DD-PBE0 on HSE06 geometries predicts that a B dopant on a Si site neighboring a C antisite on the Si site in 3C-SiC (3C polytype, charge state 0, S = 1/2, approximately Cs symmetry) has a sum of B atomic spin populations of 0.03 electrons, a sum of C atomic spin populations of 0.91 electrons and a sum of Si atomic spin populations of 0.06 electrons.
r²SCAN on HSE06 geometries predicts that a Cu dopant on a B site in zincblende BN (+1 charge state, S = 3/2, nearly tetrahedral (Td) symmetry) has a sum of B atomic spin populations of -0.01 electrons, a sum of Cu atomic spin populations of 0.83 electrons and a sum of N atomic spin populations of 2.18 electrons.